crystal, space group, case, method, result
monoclinic HfAu₂Cl₂Br₄, "C2/m, No. 12", -, PBEsol, "lowest zone-center optical phonon frequency (negative if imaginary) -29.78 1/cm; direction-averaged optical dielectric constant 4.124; n_avg (long-wavelength limit, mean over directions) 2.031"
cubic PtNbTa₂, "Fm3̄m, No. 225", -, SevenNet-0 (machine-learned potential), lowest zone-center optical phonon frequency (negative if imaginary) 83.90 1/cm
tetragonal TaPb₂O₄, "I4/mmm, No. 139", at 2 GPa, PBEsol, lowest zone-center optical phonon frequency (negative if imaginary) 22.08 1/cm
trigonal Mg₆S₅Se, "P3̄m1, No. 164", -, PBEsol, lowest zone-center optical phonon frequency (negative if imaginary) 69.62 1/cm
rhombohedral LaNaTe₂, "R3̄m, No. 166", -, HSE06, lowest zone-center optical phonon frequency (negative if imaginary) 87.72 1/cm
trigonal AlGa₅N₆, "P3m1, No. 156", -, PBEsol, lowest zone-center optical phonon frequency (negative if imaginary) 77.78 1/cm; direction-averaged lattice contribution to the thermal conductivity at 300 K 145.4 W/mK; lattice contribution to the thermal conductivity normal to the c axis at 300 K 170.5 W/mK; isotropic average of the lattice thermal conductivity tensor at 300 K in the absence of isotopic disorder 163.8 W/mK
orthorhombic FePtCo, "Imm2, No. 44", -, PBEsol, lowest zone-center optical phonon frequency (negative if imaginary) 152.1 1/cm
cubic Pt₃V, "Pm3̄m, No. 221", -1.5% uniaxial strain along [001], MEAM (force field), lowest zone-center optical phonon frequency (negative if imaginary) 126.3 1/cm
Zr2AgCd, P4/mmm, on the lattice of Zr2AgZn, PBEsol, lowest zone-center optical phonon frequency (negative if imaginary) 112.0 1/cm
rhombohedral In₄ZnCdO₈, "R3m, No. 160", -, PBEsol, lowest zone-center optical phonon frequency (negative if imaginary) 77.47 1/cm; direction-averaged lattice contribution to the thermal conductivity at 300 K 8.268 W/mK; lattice contribution to the thermal conductivity normal to the c axis at 300 K 8.841 W/mK; lattice contribution to the c-axis thermal conductivity at 300 K 7.124 W/mK; isotropic average of the lattice thermal conductivity tensor at 300 K in the absence of isotopic disorder 8.303 W/mK
tetragonal AsTaO₄, "I4₁/a, No. 88", -, r2SCAN, "lowest zone-center optical phonon frequency (negative if imaginary) -183.9 1/cm; direction-averaged optical dielectric constant 7.467; n_avg (long-wavelength limit, mean over directions) 2.733; birefringence (n_e − n_o) -0.316"
orthorhombic Sn₂Se₃S, "Fmm2, No. 42", -, BEEF-vdW, lowest zone-center optical phonon frequency (negative if imaginary) -63.23 1/cm
trigonal B₃PAsSb, "P3m1, No. 156", at 4 GPa, N12, lowest zone-center optical phonon frequency (negative if imaginary) 104.1 1/cm
Mg2As2S4BrCl, Cm, -, B3LYP+SOC, lowest zone-center optical phonon frequency (negative if imaginary) 41.25 1/cm
4H-Ag, "P6₃/mmc, No. 194", -2.4% uniaxial strain along [11-20], MACE-MPA-0 (machine-learned potential), lowest zone-center optical phonon frequency (negative if imaginary) 42.27 1/cm
LiCu3TiTe4, P-43m, "+4.5% biaxial strain in the (111) plane, other dimensions held", HSE06, lowest zone-center optical phonon frequency (negative if imaginary) 57.85 1/cm
orthorhombic Si₂Ge₃C, "Imm2, No. 44", -, GFN1-xTB (tight binding), lowest zone-center optical phonon frequency (negative if imaginary) 72.91 1/cm
monoclinic Al₄Ga₂PNAs₄, "Cm, No. 8", -, PET-MAD-S 1.6 (machine-learned potential), lowest zone-center optical phonon frequency (negative if imaginary) 82.56 1/cm
LuSc2InN, P4/mmm, -, PET-MAD-S 1.6 (machine-learned potential), lowest zone-center optical phonon frequency (negative if imaginary) 113.5 1/cm
trigonal Al₂In₂PAs₃, "P3m1, No. 156", -, r2SCAN, lowest zone-center optical phonon frequency (negative if imaginary) 43.26 1/cm
tetragonal ThHfCl₈, "I4̄m2, No. 119", -, PET-MAD-S 1.6 (machine-learned potential), lowest zone-center optical phonon frequency (negative if imaginary) 34.53 1/cm
Pd3Ag, Pm-3m, -2.25% biaxial strain in the (001) plane, r2SCAN, lowest zone-center optical phonon frequency (negative if imaginary) 133.1 1/cm
cubic Ta₃HfCN₃, "Pm3̄m, No. 221", -, PBEsol, lowest zone-center optical phonon frequency (negative if imaginary) 106.0 1/cm
orthorhombic Ca₂CO₄, "Pnma, No. 62", on the lattice of Ca2SiO4, PBEsol, "lowest zone-center optical phonon frequency (negative if imaginary) 51.90 1/cm; direction-averaged optical dielectric constant 3.128; n_avg (long-wavelength limit, mean over directions) 1.769"